Formula	Symmetry	Functional	Total magnetic moment per atom [μB per atom]
Cs₂LiIrH₆	Fm3̄m	r²SCAN	0.0
β-lithium phosphate	Pmn2₁	r²SCAN	0.0
Rb₂NiP	P3̄m1	r²SCAN+rVV10	0.0
Mg6PtAl2	P-62m	r²SCAN	0.0